r2SCAN+rVV10 run on chalcopyrite ZnSiAs2 (I-42d) finished: E_form = -0.27 eV atom⁻¹ [experimental value: formation enthalpy = -92.9 kJ/mol]
optB86b-vdW run on monoclinic AsF₉Pb (C2/c) finished: volume per atom = 14.1 Å^3/atom
HSE (33% exact exchange) run on thallium-doped SnS with a dopant concentration of 10^19 cm⁻³, grown at 500 °C and anion share 1 finished: acceptor binding energy = 0.00138 eV
DFT (PBEsol) run on +2%-strained Si(111) with a mixed 2:1 H/Br termination (remark: counted from the hydrogen-terminated face) finished: surface stress change Δτ = 0.0693 N/m